DFT results

Within harmonic transition-state theory on r2SCAN+rVV10//rev-vdW-DF2, the transfer of the cyclo[C(CH2CH2)CHCHCHCH] ligand from Ir(cyclo[C(CH2CH2)CHCHCHCH])(chd)* to the Ir(100) surface, leaving Ir(chd)* (chd: 1,3-cyclohexadiene) (remark: the same calculation in rev-vdW-DF2 missed its lab check on barriers) is found to have a log10 of the backward rate constant in site⁻¹ s⁻¹ at 300 °C and unit coverages of 1.7.